Calculations on Sc3Cu2Si4 (No. 12) with r2SCAN yield an elastic constant C46 of -7.0 GPa.
With r2SCAN, we obtain for Ba2AuIn3Sn4 (No. 115) an elastic constant C11 of 50.6 GPa, an elastic constant C12 of 50.6 GPa, an elastic constant C13 of 33.2 GPa, an elastic constant C33 of 69.5 GPa, an elastic constant C44 of 22.7 GPa and an elastic constant C66 of 11.2 GPa.
With r2SCAN+rVV10, we obtain for CuC3N3H4Cl (P-1) an elastic constant C11 of 94.1 GPa, an elastic constant C12 of 22.4 GPa, an elastic constant C13 of 38.7 GPa, an elastic constant C22 of 40.8 GPa, an elastic constant C23 of 14.9 GPa and an elastic constant C33 of 23.4 GPa.
Calculations on Pd4Ga3Si (No. 146) with r2SCAN yield an elastic constant C11 of 223 GPa, an elastic constant C12 of 99.3 GPa, an elastic constant C13 of 107 GPa, an elastic constant C33 of 247 GPa, an elastic constant C44 of 59.9 GPa and an elastic constant C14 of 2.7 GPa.
Calculations on PdC10N2H10I2 (No. 12) with r2SCAN+rVV10 yield an elastic constant C44 of 3.6 GPa, an elastic constant C55 of 5.0 GPa, an elastic constant C66 of 6.7 GPa, an elastic constant C15 of 3.8 GPa, an elastic constant C25 of -8.3 GPa and an elastic constant C35 of 1.7 GPa.
Calculations on TaWS4 (No. 6) with r2SCAN+rVV10 yield an elastic constant C46 of 3.5 GPa.
Calculations on CoAl4B2O10 (No. 14) with r2SCAN+U yield an elastic constant C46 of -8.5 GPa.
With r2SCAN+U, we obtain for Fe6OF11 (Cm) an elastic constant C46 of 11.8 GPa.
Calculations on Tb3Os4Ge13 (No. 223) with r2SCAN yield an elastic constant C11 of 235 GPa, an elastic constant C12 of 74.9 GPa and an elastic constant C44 of 66.7 GPa.
Calculations on V2I3Br (No. 12) with r2SCAN+U+rVV10 yield an elastic constant C11 of 24.0 GPa, an elastic constant C12 of 10.8 GPa, an elastic constant C13 of 16.2 GPa, an elastic constant C22 of 62.1 GPa, an elastic constant C23 of 10.3 GPa and an elastic constant C33 of 32.1 GPa.
With r2SCAN, we obtain for Zr4CP2N (P-3m1) an elastic constant C11 of 312 GPa, an elastic constant C12 of 100 GPa, an elastic constant C13 of 120 GPa, an elastic constant C33 of 364 GPa, an elastic constant C44 of 154 GPa and an elastic constant C14 of -0.9 GPa.
Calculations on Ag5Au4Sb (No. 2) with r2SCAN yield an elastic constant C24 of -6.9 GPa, an elastic constant C25 of 4.6 GPa, an elastic constant C26 of 5.8 GPa, an elastic constant C34 of -2.3 GPa, an elastic constant C35 of -11.4 GPa and an elastic constant C36 of 2.1 GPa.
Calculations on CNTSe (No. 5) with r2SCAN yield an elastic constant C11 of 94.4 GPa, an elastic constant C12 of 49.7 GPa, an elastic constant C13 of 40.8 GPa, an elastic constant C22 of 80.4 GPa, an elastic constant C23 of 57.3 GPa and an elastic constant C33 of 103 GPa.
With r2SCAN, we obtain for Ag2MnInS4 (No. 82) an elastic constant C16 of -0.6 GPa.
Calculations on NbW3Mo4 (No. 47) with r2SCAN yield an elastic constant C44 of 165 GPa, an elastic constant C55 of 109 GPa and an elastic constant C66 of 112 GPa.
Calculations on MnPd3Ge2 (No. 62) with r2SCAN yield an elastic constant C11 of 248 GPa, an elastic constant C12 of 115 GPa, an elastic constant C13 of 100 GPa, an elastic constant C22 of 148 GPa, an elastic constant C23 of 126 GPa and an elastic constant C33 of 227 GPa.
Calculations on Sr3IrN3 (No. 176) with r2SCAN yield an elastic constant C11 of 122 GPa, an elastic constant C12 of 48.2 GPa, an elastic constant C13 of 42.2 GPa, an elastic constant C33 of 155 GPa and an elastic constant C44 of 38.0 GPa.
With r2SCAN, we obtain for BaAuSn2 (No. 63) an elastic constant C11 of 65.0 GPa, an elastic constant C12 of 37.3 GPa, an elastic constant C13 of 34.9 GPa, an elastic constant C22 of 90.2 GPa, an elastic constant C23 of 49.4 GPa and an elastic constant C33 of 84.3 GPa.
Calculations on NaAuIn2 (Cmcm) with r2SCAN yield an elastic constant C11 of 79.0 GPa, an elastic constant C12 of 36.2 GPa, an elastic constant C13 of 46.3 GPa, an elastic constant C22 of 72.1 GPa, an elastic constant C23 of 35.7 GPa and an elastic constant C33 of 86.7 GPa.
Calculations on Sr8PdPt2 (No. 12) with r2SCAN yield an elastic constant C46 of 3.6 GPa.
Calculations on BaAgW2O8 (No. 2) with r2SCAN yield an elastic constant C45 of 3.6 GPa, an elastic constant C46 of -12.7 GPa and an elastic constant C56 of 11.0 GPa.
Calculations on SrBi2S4 (No. 63) with r2SCAN+rVV10 yield an elastic constant C11 of 117 GPa, an elastic constant C12 of 45.5 GPa, an elastic constant C13 of 36.3 GPa, an elastic constant C22 of 90.9 GPa, an elastic constant C23 of 51.5 GPa and an elastic constant C33 of 94.3 GPa.
With r2SCAN+U, we obtain for GaV3O8 (Cm) an elastic constant C11 of 304 GPa, an elastic constant C12 of 132 GPa, an elastic constant C13 of 87.7 GPa, an elastic constant C22 of 253 GPa, an elastic constant C23 of 96.1 GPa and an elastic constant C33 of 190 GPa.
With r2SCAN+U, we obtain for MgCr2Sb2(PO4)4 (No. 2) an elastic constant C44 of 29.3 GPa, an elastic constant C55 of 24.9 GPa, an elastic constant C66 of 24.4 GPa, an elastic constant C14 of -7.1 GPa, an elastic constant C15 of -7.8 GPa and an elastic constant C16 of 9.3 GPa.
With r2SCAN, we obtain for ScMgRh4Al2 (No. 123) an elastic constant C11 of 301 GPa, an elastic constant C12 of 117 GPa, an elastic constant C13 of 109 GPa, an elastic constant C33 of 310 GPa, an elastic constant C44 of 89.5 GPa and an elastic constant C66 of 103 GPa.
Calculations on Ba8AuIn2 (C2/m) with r2SCAN yield an elastic constant C11 of 23.4 GPa, an elastic constant C12 of 12.5 GPa, an elastic constant C13 of 9.0 GPa, an elastic constant C22 of 29.7 GPa, an elastic constant C23 of 10.9 GPa and an elastic constant C33 of 24.7 GPa.
Calculations on Ca4Pt2Cu (No. 166) with r2SCAN yield an elastic constant C11 of 83.5 GPa, an elastic constant C12 of 42.2 GPa, an elastic constant C13 of 38.6 GPa, an elastic constant C33 of 77.9 GPa, an elastic constant C44 of 28.2 GPa and an elastic constant C14 of 3.4 GPa.
With r2SCAN, we obtain for La2Pt3Ge (No. 25) an elastic constant C44 of 4.7 GPa, an elastic constant C55 of 26.1 GPa and an elastic constant C66 of 28.3 GPa.
With r2SCAN+U, we obtain for MnFe7(PO4)8 (Pm) an elastic constant C44 of 55.0 GPa, an elastic constant C55 of 48.7 GPa, an elastic constant C66 of 36.1 GPa, an elastic constant C15 of -0.4 GPa, an elastic constant C25 of -1.4 GPa and an elastic constant C35 of 0.1 GPa.
Calculations on Cu3(SeO3)2Cl2 (No. 2) with r2SCAN yield an elastic constant C45 of 0.1 GPa, an elastic constant C46 of 1.3 GPa and an elastic constant C56 of -0.4 GPa.
Calculations on triclinic FeVO4 (P-1) with r2SCAN+U yield an elastic constant C11 of 192 GPa, an elastic constant C12 of 70.4 GPa, an elastic constant C13 of 55.1 GPa, an elastic constant C22 of 170 GPa, an elastic constant C23 of 74.1 GPa and an elastic constant C33 of 134 GPa.
Calculations on Pd3Se2 (Cmcm) with r2SCAN yield an elastic constant C11 of 158 GPa, an elastic constant C12 of 102 GPa, an elastic constant C13 of 111 GPa, an elastic constant C22 of 172 GPa, an elastic constant C23 of 105 GPa and an elastic constant C33 of 194 GPa.